Formula	Space group	Case	Functional	Remark	Result	experimental value
monoclinic Be2 Cu4 Ge1 S8 Sn1	C2	-	MS2	-	directionally averaged hole effective mass (harmonic mean) 0.574 m_0	-
cubic Be2 C1	Fm-3m	-	HSE06 hybrid DFT	-	directionally averaged hole effective mass (harmonic mean) 0.286 m_0; arithmetic mean of the Voigt and Reuss shear moduli 248.1 GPa; Hill-averaged Young's modulus 536.1 GPa; C11 612.1 GPa; C12 13.35 GPa; C44 218.8 GPa	Young's modulus = 350 GPa (cubic, 293 K)
monoclinic Ga1 I4 K2 Na1	P2/m	Se substituting for I (Se_I) (next to 2 Ga, 3 K and 1 Na), 6.25% Se	optB88-vdW	doubtful: the cell's symmetry or starting geometry may have kept it from a lower structure	maximum local spin moment 0.246 Bohr magnetons	-
β-B3Si	-	O substituting for B (O_B) (site 2 of 4), 1 in 48	r2SCAN+D3(BJ)-ATM	-	substitution energy 1.37 eV	-